Computed values

Formula	Symmetry	Method	Result
hexagonal CaPb4(PO4)3(OH)	#173	r2SCAN	theoretical density 6.36 g cm⁻³; E_compound − E_competing phases 3 meV per atom; cohesive energy 5.04 eV per atom
tetragonal Mg6N2Te3	#139	r2SCAN	magnetic moment per atom 0.0 μB/atom
cubic Mg3Si6P8	#212	r2SCAN+rVV10	minimum optical phonon frequency at q = 0 82 cm⁻¹; highest Γ-point phonon frequency including LO–TO splitting 529 cm⁻¹
trigonal YAlTe	#164	r2SCAN+rVV10	magnetic moment per atom 0.0 μB/atom